Computed values

Q: What does PBEsol+SOC give for Mn2AuC (C2/m)?
A: The N(E) within ~0.4 eV of EF is 0.609 states/eV per atom, the maximum atom-resolved spin moment is 2.604 μ_B and the largest absolute orbital contribution to an atom's magnetic moment is 0.040 μ_B.

Q: What does HSE12s give for HfTiNbSe6 (R3)?
A: The N(E) within ~0.4 eV of EF is 0.374 states/eV per atom.

Q: What does DFT-PBEsol give for Ca4SnAs7 (#8)?
A: The N(E) within ~0.4 eV of EF is 0.246 states/eV per atom, the GH is 24.83 GPa, the aggregate Young's modulus Y (VRH) is 63.70 GPa, the maximum zone-centre vibrational frequency of the computational cell is 239.3 cm^-1, the Poisson's ratio from the Hill-averaged bulk and shear moduli is 0.283 and the speed of sound (longitudinal, polycrystalline) is 4.066 km s⁻¹.

Q: What does DFT (LDA) give for Ba3Hf2TiP6 (C2/m)?
A: The N(E) within ~0.4 eV of EF is 0.281 states/eV per atom.

Q: What does HSEsol give for Pt3Ag (#12)?
A: The N(E) within ~0.4 eV of EF is 0.711 states/eV per atom.

Q: What does DFT-r2SCAN give for Ta3Mo3Al2C4 (#164)?
A: The N(E) within ~0.4 eV of EF is 0.450 states/eV per atom.

Q: What does DFT-r2SCAN give for Ga3Al3N4As2 (P3m1)?
A: The N(E) within ~0.4 eV of EF is 0.104 states/eV per atom.

Q: What does optB88-vdW give for ordered Ba0.5Ca1.5La (#123)?
A: The N(E) within ~0.4 eV of EF is 1.411 states/eV per atom.